Computed values

We ran optB88-vdW//r²SCAN+rVV10 on the reaction TiI4 → TiI3* + I* at a full inhibitor layer of butanethiol (bound by BuSH → C4H9S* + ½ H2; 6.1 per nm²), less one molecule per cell, on Cu(111) (clean surface) (A = 1.48 nm² per cell) (remark: not checked against measurements; an inhibitor lifts off the surface, over an unknown barrier; from a constrained structure, not a true saddle; includes a rearrangement of the surface; other bonds change too; the inhibitors move aside, over an unknown barrier; the top may be a constrained point on the way into the layer) and found that its transition-state energy (relative to the separated reactants) is 1.09 eV and its shift of the transition-state energy by the inhibitor (inhibited less uninhibited surface, each at its best site) is 3.13 eV.
We ran transition-state theory on rev-vdW-DF2//r²SCAN+rVV10 on the reaction O-H* + HfCl4 → O-HfCl3* + HCl at a full inhibitor layer of butyl(dimethylamino)dimethylsilane (bound by SiMe2(nBu)(NMe2) + H* → SiC6H15* + C2H7N; 2.5 per nm²) on a-HfO2 with an OH site density of 6.7 sites/nm² (1.19 nm² slab cell, gas phase at 10 Pa) (remark: not checked against measurements; from a constrained structure, not a true saddle; one patch of a glass that a learned potential made; other bonds change too; the separated products may be too high; the top may be a constrained point on the way into the layer; with estimated vibrations) and found that its log10 of the net rate per site in s⁻¹, ignoring competing reactions (150 °C) is -18.3, its log10 of the net rate per site in s⁻¹, ignoring competing reactions (250 °C) is -15.1 and its log10 of the net rate per site in s⁻¹, ignoring competing reactions (350 °C) is -13.0.
When the reaction O-[C3H9Si]* + MoO2(acac)2 → O-MoO(acac)2(O[C3H9Si])* (MoO2(acac)2 = bis(acetylacetonato)dioxomolybdenum) at a full inhibitor layer of (dimethylamino)trimethylsilane (bound by SiMe3(NMe2) + H* → SiC3H9* + C2H7N; 2.7 per nm²) on a-Al2O3 with an OH site density of 7.2 sites/nm² (A = 1.11 nm² per cell) is calculated with r²SCAN+rVV10 (remark: not checked against measurements; one patch of a glass that a learned potential made; the slab has a lower form), the transition-state energy (relative to the separated reactants) is 0.89 eV, the activation barrier (from the adsorbed state) is 1.79 eV and the reaction energy (from the separated reactants to the adsorbed products) is 0.16 eV.
We ran transition-state theory on r²SCAN+rVV10 on the reaction [C4H7O]* + HfCp2Me2 → Me* + [C4H7O]Hf(C5H5)2Me* (HfCp2Me2 = bis(cyclopentadienyl)dimethylhafnium) at a full inhibitor layer of butanal (bound by butanal → C4H7O* + ½ H2; 3.8 per nm²) on bare Ru(0001) (1.57 nm² cell, gas at 10 Pa) (remark: not checked against measurements; with estimated vibrations) and found that its Arrhenius activation energy of the reaction from the adsorbed state (250 °C) is 0.63 eV, its log10 of the prefactor of the reaction from the adsorbed state in s⁻¹ (250 °C) is 10.6, its log10 of the rate constant of the reaction from the adsorbed state in s⁻¹ (250 °C) is 4.5, its log10 of the reverse rate constant in s⁻¹ (250 °C) is 2.3 and its log10 of the forward rate per site in s⁻¹, ignoring the reverse reaction (250 °C) is -3.3.
When TiCl4 adsorbed on a full inhibitor layer of acetylacetone (enol) (bound by Hacac + OH* → C5H7O2* + H2O; 2.0 per nm²), less one molecule per cell, on a-TiO2 with an OH site density of 4.1 sites/nm² (1.46 nm² slab cell, gas phase at 10 Pa) is calculated with transition-state theory on optB88-vdW//r²SCAN+rVV10 (remark: not checked against measurements; a better pose may have been missed; one patch of a glass that a learned potential made; with estimated vibrations), the log10 of the equilibrium fractional coverage by the intact molecule, ignoring reactions (250 °C) is -3.6.
When the reaction C7H5O2* → C7H5O* + O* at a full inhibitor layer of benzoic acid (bound by PhCOOH → C7H5O2* + ½ H2; 5.6 per nm²) on bare TiN(100) (1.78 nm² cell) is calculated with transition-state theory on rev-vdW-DF2//r²SCAN+rVV10 (remark: r2SCAN+rVV10 missed its lab check on layers' densities and losses; the products may lie far above their lowest places; with estimated vibrations), the log10 of the reverse rate constant in s⁻¹ (250 °C) is 10.0.
When the reaction MoCl5 → MoCl4* + Cl* at a full inhibitor layer of aniline (bound by aniline → C6H6N* + H*; 3.6 per nm²) on bare CoSi2(111), ending in a Si-Co-Si trilayer (1.10 nm² cell, gas at 10 Pa) is calculated with transition-state theory on optB88-vdW//r²SCAN+rVV10 (remark: not checked against measurements; an unconfirmed saddle; the adsorbed precursor is ionized, so this holds only at about one per cell; the product can fall back, so it assumes a further step that takes 1 s; with estimated vibrations), the log10 of the net rate per site in s⁻¹, ignoring competing reactions (250 °C) is 0.5, the log10 of the net rate per site in s⁻¹, ignoring competing reactions (400 °C) is -2.8 and the log10 of the net rate per site in s⁻¹, ignoring competing reactions (550 °C) is -4.9.
When tetrakis(dimethylamido)hafnium adsorbed on β-Si3N4(0001) (surface coverage per nm²: 6.0 Cl, 6.0 NH) (1.50 nm² slab cell, gas phase at 10 Pa) is calculated with transition-state theory on rev-vdW-DF2//r²SCAN+rVV10 (remark: not checked against measurements), the log10 of the equilibrium fractional coverage by the intact molecule, ignoring reactions (250 °C) is -11.1.
We ran optB88-vdW//r²SCAN+rVV10 on the reaction InCp → C5H4In* + H* (by C-H scission; InCp = (cyclopentadienyl)indium) at a full inhibitor layer of butanethiol (bound by BuSH → C4H9S* + ½ H2; 5.9 per nm²), less one molecule per cell, on Mo(110) (clean surface) (A = 1.54 nm² per cell) (remark: not checked against measurements; from a constrained structure, not a true saddle; the top may be a constrained point on the way into the layer) and found that its transition-state energy (relative to the separated reactants) is 0.20 eV and its shift of the transition-state energy by the inhibitor (inhibited less uninhibited surface, each at its best site) is 2.03 eV.
We ran transition-state theory on rev-vdW-DF2//r²SCAN+rVV10 on bis(ethylbenzene)molybdenum adsorbed on a-MoO3 surface (4.1 OH nm⁻²) representing the native oxide of molybdenum (A = 1.46 nm² per cell) (remark: not checked against measurements; one patch of a glass that a learned potential made) and found that its Arrhenius activation energy of molecular desorption (250 °C) is 2.07 eV, its log10 of the rate constant of molecular desorption in s⁻¹ (150 °C) is -5.8, its log10 of the rate constant of molecular desorption in s⁻¹ (250 °C) is -1.1, its log10 of the rate constant of molecular desorption in s⁻¹ (350 °C) is 2.1 and its log10 of the rate constant of molecular desorption in s⁻¹ (450 °C) is 4.4.
We ran transition-state theory on optB88-vdW//r²SCAN+rVV10 on H2 adsorbed on a full inhibitor layer of ethanol (bound by EtOH + OH* → C2H5O* + H2O; 4.5 per nm²) on hydroxylated ZrO2(-111) in the monoclinic phase, with 4.5 bridging OH/nm² (A = 1.33 nm² per cell) (remark: r2SCAN+rVV10 missed its lab check on layers' densities and losses) and found that its log10 of the rate constant of molecular desorption in s⁻¹ (450 °C) is 13.2.
When the reaction Ru(EtCp)2 → C14H17Ru* + H* (by C-H scission; Ru(EtCp)2 = bis(ethylcyclopentadienyl)ruthenium) at a full inhibitor layer of butanethiol (bound by BuSH → C4H9S* + ½ H2; 6.1 per nm²), less one molecule per cell, on bare W(110) (1.48 nm² cell) is calculated with optB88-vdW//r²SCAN+rVV10 (remark: not checked against measurements; an unconfirmed saddle; the reference layer relaxed to a lower form), the transition-state energy (relative to the separated reactants) is 0.81 eV, the activation barrier (from the adsorbed state) is 1.60 eV and the shift of the transition-state energy by the inhibitor (inhibited less uninhibited surface, each at its best site) is 3.93 eV.